{"compound": "ZnEt2 adsorbed on fluorinated α-Al2O3(0001), with 5.1 terminal F and 5.1 bridging F per nm²", "system": "coverage 0.73 per nm², reacted: split into ZnC2H5 (on F) and C2H5 (on Al), 1 Zn-C bond opened", "method": "RPBE-D3//r2SCAN+rVV10", "remark": "not checked against measurements; other products may be lower", "reactive adsorption energy from the gas (negative if exothermic) [eV]": -1.02}